Simulation summary

Sr2NiSi3 (strontium nickel silicide) in Pmm2, Ni-site Co, 1 out of 4
functional: r2SCAN+rVV10
ΔE_sub: 0.86 eV